compound	system	theory	remark	shortest cell edge in the pseudocubic setting [Å]	intermediate pseudocubic lattice parameter [Å]	longest pseudocubic lattice parameter [Å]
polar orthorhombic (Pca21) Hf0.5Zr0.5O2 with Zn on 3.12% of the cation sites and compensating vacancies on 1.56% of the O sites	epitaxial constraint: polar phase (111), biaxial strain 0%, orientation of lowest energy for this phase, 1 SQS, Zr16Hf15ZnO63	r2SCAN meta-GGA	not checked against measurements	5.054	5.088	5.265
La/V co-doped orthorhombic Pbcn HfO2 with 6.25% La and 6.25% V on the cation sites	fully relaxed, single Hf28La2V2O64 SQS	r²SCAN+rVV10	not checked against measurements	4.952	5.181	5.671
ZrO2 + 12.5 at.% Ti (cation basis), orthorhombic Pbca, antipolar	epitaxial constraint: polar phase (111), biaxial strain -2%, orientation of lowest energy for this phase, 1 SQS, Zr28Ti4O64	DFT-LDA	not checked against measurements	4.913	4.961	5.140
Ga:ZrO2 in the antipolar Pbca phase, 6.25 cation% Ga, with compensating V_O on 1.56% of O sites	epitaxial constraint: polar phase (111), biaxial strain -2%, orientation of lowest energy for this phase, 1 SQS, Zr30Ga2O63	DFT-LDA	not checked against measurements	4.938	5.003	5.155
antipolar orthorhombic (Pbca) ZrO2 with N on 3.12% of the anion sites and compensating vacancies on 1.56% of the O sites	clamped to the polar phase's (111) plane at +2% biaxial strain, in its own lowest orientation, Zr32O61N2 cell	r²SCAN+rVV10	not checked against measurements	5.087	5.149	5.298
tetragonal (P42/nmc) HfO2 with Tb on 6.25% of the cation sites and compensating vacancies on 1.56% of the O sites	stress-free, one quasi-random Hf30Tb2O63 cell	r²SCAN+rVV10	not checked against measurements	5.068	5.078	5.156
polar orthorhombic (Pca21) Hf0.5Zr0.5O2 with Ba on 6.25% of the cation sites and compensating vacancies on 3.12% of the O sites	epitaxial constraint: polar phase (001), biaxial strain +2%, orientation of lowest energy for this phase, 1 SQS, Hf15Zr15Ba2O62	r2SCAN meta-GGA	not checked against measurements	5.014	5.152	5.419
La:ZrO2 in the antipolar Pbca phase, 6.25 cation% La, with compensating V_O on 1.56% of O sites	epitaxial constraint: polar phase (111), biaxial strain 0%, orientation of lowest energy for this phase, 1 SQS, Zr30La2O63	r²SCAN+rVV10	not checked against measurements	5.064	5.123	5.291
HfO2 + 6.25 at.% Ti (cation basis), orthorhombic Pbca, antipolar	epitaxial constraint: polar phase (111), biaxial strain -2%, orientation of lowest energy for this phase, 1 SQS, Hf30Ti2O64	r2SCAN meta-GGA	not checked against measurements	4.955	5.015	5.184
Sn-substituted Pca2₁ ZrO2, 6.25% of cation sites	epitaxial constraint: polar phase (111), biaxial strain 0%, orientation of lowest energy for this phase, 1 SQS, Zr30Sn2O64	DFT-LDA	not checked against measurements	5.011	5.029	5.219
Ge,Ce co-doped antipolar orthorhombic Pbca Hf0.5Zr0.5O2 with 6.25% Ge and 6.25% Ce on the cation sites	fully relaxed, single Hf14Zr14Ge2Ce2O64 SQS	r2SCAN meta-GGA	not checked against measurements	5.044	5.091	5.242
polar Pca2₁ orthorhombic ZrO2	epitaxially strained to the (101) plane of the polar phase at -2% biaxial strain, in its own lowest-energy orientation	r2SCAN meta-GGA	not checked against measurements	4.970	5.093	5.284
antipolar orthorhombic (Pbca) HfO2 with Sc on 6.25% of the cation sites and compensating vacancies on 1.56% of the O sites	clamped to the polar phase's (111) plane at -2% biaxial strain, in its own lowest orientation, one quasi-random Hf30Sc2O63 cell	DFT-LDA	not checked against measurements	4.921	4.978	5.138
tetragonal (P42/nmc) ZrO2 co-doped with 3.12 at.% La and 3.12 at.% V (cation basis)	fully relaxed, single Zr30LaVO64 SQS	HSE06 hybrid DFT	not checked against measurements	5.092	5.098	5.224
monoclinic Hf0.5Zr0.5O2 (P21/c) alloyed with Ca and Ta at 6.25% and 12.5% of the metal sites, respectively	fully relaxed, single Hf13Zr13Ta4Ca2O64 SQS	HSE06 hybrid DFT	not checked against measurements	5.137	5.185	5.308
monoclinic (P21/c) ZrO2 with Ho on 18.8% of the cation sites and compensating vacancies on 4.69% of the O sites	stress-free, one quasi-random Zr26Ho6O61 cell	GGA-PBEsol	not checked against measurements	5.197	5.226	5.334
antipolar orthorhombic (Pbca) HfO2 with Al on 6.25% of the cation sites and W on 3.12% of the cation sites	stress-free, one quasi-random Hf29Al2WO64 cell	r2SCAN meta-GGA	not checked against measurements	4.977	5.045	5.200
Ba,Nb co-doped antipolar orthorhombic Pbca ZrO2 with 6.25% Ba and 12.5% Nb on the cation sites	fully relaxed, single Zr26Nb4Ba2O64 SQS	GGA-PBEsol	not checked against measurements	5.051	5.103	5.277
oxygen-deficient antipolar Pbca HfO2 with cation fractions of 6.25% Y and 6.25% Gd compensated by vacancies at 3.12% of the oxygen positions	fully relaxed, single Hf28Y2Gd2O62 SQS	r²SCAN+rVV10	not checked against measurements	5.056	5.112	5.222
t-ZrO2 (space group P42/nmc) co-doped with 3.12% La and 3.12% Sc on cation sites plus 1.56% compensating V_O per O site	fully relaxed, single Zr30LaScO63 SQS	r2SCAN meta-GGA	not checked against measurements	5.117	5.120	5.228
tetragonal (P42/nmc) ZrO2 co-doped with 6.25 at.% Ca and 12.5 at.% Nb (cation basis)	fully relaxed, single Zr26Nb4Ca2O64 SQS	GGA-PBEsol	not checked against measurements	5.065	5.084	5.215
non-polar orthorhombic (Pbcn) HfO2 with Sr on 6.25% of the cation sites and Ta on 12.5% of the cation sites	stress-free, one quasi-random Hf26Ta4Sr2O64 cell	r2SCAN meta-GGA	not checked against measurements	4.921	5.238	5.729
tetragonal (P42/nmc) HfO2 with La on 3.12% of the cation sites, Y on 3.12% of the cation sites and compensating vacancies on 1.56% of the O sites	stress-free, one quasi-random Hf30LaYO63 cell	r2SCAN meta-GGA	not checked against measurements; the tetragonal cell is distorted, and is tetragonal only on average	5.102	5.105	5.190
P42/nmc tetragonal Hf0.5Zr0.5O2:(Al,F), Al on 6.25% of cation sites, F on 3.12% of anion sites	fully relaxed, single Hf15Zr15Al2O62F2 SQS	GGA-PBEsol	not checked against measurements	5.043	5.050	5.186
polar orthorhombic (Pca21) Hf0.5Zr0.5O2 with Ce on 12.5% of the cation sites	clamped to the polar phase's (111) plane at 0% biaxial strain, in its own lowest orientation, one quasi-random Hf14Zr14Ce4O64 cell	DFT-LDA	not checked against measurements	5.057	5.082	5.224
monoclinic (P21/c) Hf0.5Zr0.5O2 with Ga on 9.38% of the cation sites and P on 9.38% of the cation sites	stress-free, one quasi-random Hf13Zr13Ga3P3O64 cell	GGA-PBEsol	not checked against measurements	5.090	5.185	5.345
antipolar orthorhombic (Pbca) ZrO2 with N on 3.12% of the anion sites and H on 3.12% of the anion sites	Zr32O60N2H2 supercell, zero stress	r2SCAN meta-GGA	not checked against measurements	5.049	5.114	5.265
antipolar orthorhombic (Pbca) Hf0.5Zr0.5O2 with La on 3.12% of the cation sites and H on 1.56% of the anion sites	stress-free, one quasi-random Zr16Hf15LaO63H cell	r²SCAN+rVV10	not checked against measurements	5.030	5.085	5.250
ferroelectric orthorhombic (Pca2_1) ZrO2 with 1.56% uncompensated oxygen vacancies (per O site)	coherent with the polar phase's (111) plane at -2% biaxial strain, in its own energetically preferred orientation, Zr32O63 simulation cell	DFT-LDA	not checked against measurements	4.982	4.986	5.165
P21/c monoclinic HfO2 in which S occupies 3.12% of the anion sites	Hf32O62S2 supercell, zero stress	HSE06 hybrid DFT	not checked against measurements	5.144	5.237	5.257
K-doped monoclinic HfO2 (P21/c) with K on 6.25% of cation sites and charge-compensating vacancies on 4.69% of O sites	fully relaxed, single Hf30K2O61 SQS	r²SCAN+rVV10	not checked against measurements	5.088	5.202	5.287
Sr,Nb co-doped antipolar orthorhombic Pbca Hf0.5Zr0.5O2 with 6.25% Sr and 12.5% Nb on the cation sites	fully relaxed, single Hf13Zr13Nb4Sr2O64 SQS	DFT-LDA	not checked against measurements	4.981	5.031	5.209